ReMoS<sub>2</sub>Te<sub>2</sub> (Imm2, orthorhombic), neutral S-on-Re antisite, 24-site supercell, all Δμ = 0 relative to the elemental phases | DFT-PBEsol | defect formation energy 2.7 eV